Calculated properties

[mTASK] NdBr3 in Cmcm, nanosheet, 1 layer thick: electron affinity = 6.39 eV
[hybrid DFT (HSE06)] MnPd4(110) slab in I4/m, film thickness 8.6 Å (remark: not the ground state): magnetic moment = 1.08 Bohr magnetons per atom